First-principles data

formula, system, method, remark, NQCC C_Q for ¹⁷O [MHz]
InGaZnO4 in a low-density amorphous state at 5.53 g/cm³, "O atom (bonded to 1 Ga and 3 Zn; 2.94 Å from the defect) at interstitial H (charge -1; as a hydroxyl; nearest metals Ga at 2.4 Å, Zn at 2.5 Å, Zn at 2.5 Å, Zn at 2.9 Å and Ga at 3.1 Å)", LAK on r²SCAN geometries, "such values missed their lab check; a learned potential made the glass; it may ionize in a larger cell; metals trap two of the electrons, and in HSE06 such forms are almost never as stable as charge +1; includes a lasting rearrangement of the glass; the sign means little, as η is near 1", 2.91